First-principles data

formula & space group & system & functional & density of states within about 0.4 eV of the Fermi level [states/eV per atom] \\
\hline
ordered SnS0.5Se1.5 & P-6m2 & lattice fixed to that of W2SSe3 & PBE+D3(BJ) & 0.566 \\